DFT results

HSE gives a Re substitutional on Al in α-aluminum oxide in R-3c (charge +1, spin 3/2, about C3 symmetry, nucleus: O with 3 Al at 1.88 to 2.07 Å and 1 Re at 2.02 Å, 2.02 Å from the atom with the most spin, mean of 3 alike) a ¹⁷O HFC principal value A_ii (lowest in magnitude) of -2.29 MHz, an intermediate-magnitude principal value of the ¹⁷O hyperfine tensor of 3.04 MHz, a largest-magnitude principal value of the ¹⁷O hyperfine tensor of -5.01 MHz and a core-polarization contribution to the ¹⁷O isotropic hyperfine coupling constant of 1.96 MHz.
PBEsol on HSE06 geometries predicts that an O-site vacancy next to an Y substitutional on Zr in HZO (HfZrO4) in Pc (polar orthorhombic phase, Hf and Zr in alternate (001) planes, charge +2, spin 1/2, on the O site with 1 Hf and 2 Zr at a mean 2.11 Å, about C1 symmetry, nucleus: Y with 7 O at 2.18 to 2.79 Å, part of the defect, 2.35 Å from the atom with the most spin) has a Voronoi spin population of the atom of 0.000 electrons.
r2SCAN+rVV10 gives the etch step CHF3(g) → CHF2 (on 1 O and 1 Ti) + F (on 1 Ti) (CHF3 breaking its C-F bond) on clean TiO2-terminated (001) surface of tetragonal SrTiO3 (surface area of 1.21 nm² per cell) a QTAIM charge of the reacting Ti atom in the transition state of 2.35 e, a QTAIM charge of the reacting O atom in the transition state of -1.26 e, a QTAIM charge of the reacting C atom in the transition state of 1.63 e and a QTAIM charge of the reacting F atom in the transition state of -0.68 e.
DD-PBE0 on HSE06 geometries predicts that B on C's site next to Mg on Si's site in 4H-SiC in P63mc (4H polytype, charge 0, spin 1/2, on the hexagonal site of Si and the quasi-cubic site of C, about C1 symmetry, nucleus: Si with 4 C at 1.86 to 1.89 Å, 1.86 Å from the atom with the most spin, the higher in isotropic coupling's size of 2 such) (remark: this charge is never the stable one) has a Voronoi spin population of the atom of 0.005 electrons.
rev-vdW-DF2 gives the reaction AlH(CH3)2* → Al(CH3)2* + H* on Al-terminated θ-CuAl2(001) precovered with 2.2 dmap per nm² (1.83 nm² cell, dmap: 1-dimethylamino-2-propoxide) (remark: this method missed its lab check on clean surfaces' barriers; the surface itself rearranges) an E_TS − E(separately adsorbed products) of 0.39 eV and a transition-state level on the energy profile, with the gas-phase reactant as zero of -0.83 eV.
rev-vdW-DF2 predicts that the ZrSSe-on-ZrS2 bilayer with the ZrSSe layer ordered S-Zr-Se upward, in the intermediate stacking midway between AbC AbC and AbC BcA (anion positions in capital letters, lowest plane first, strained to remove the lattice mismatch) (remark: not checked against measurements) has an electrostatic potential difference (vacuum above minus vacuum below) of -17.9 mV.
r²SCAN predicts that a Ga atom (bonded to 4 O; 3.15 Å from the defect) at an O vacancy holding one H (charge +1; as H on metal; the missing O was bonded to 2 Ga and 1 Zn; nearest metals Ga at 1.8 Å, Zn at 2.0 Å, Ga at 2.8 Å, Zn at 3.3 Å and Ga at 3.5 Å) in amorphous multicomponent oxide with In, Ga and Zn cations in a mole ratio of 1:3:2 (remark: such values missed their lab check; a learned potential made the glass; includes a lasting rearrangement of the glass) has a ⁷¹Ga quadrupolar coupling constant C_Q of 13.6 MHz and an electric-field-gradient (EFG) asymmetry η of 0.87.
r2SCAN with half a core hole gives an O atom (neighbours Zn at 1.97 Å (which has 4 O), Zn at 2.01 Å (5 O), Zn at 2.01 Å (4 O), In at 2.21 Å (5 O)) in non-crystalline In-Zn oxide of metal composition In:Zn = 1:5 (sample 4, generated by quenching, no defect introduced, smeared by 1 eV, energy axis anchored to the peak position measured for ZnO) (remark: not checked against measurements; a learned potential made the glass) an oxygen K-edge photoabsorption cross section at peak 1 of 2 of 1.00 Mb and a peak absorption cross section at the oxygen K edge (2nd peak out of 2) of 0.83 Mb.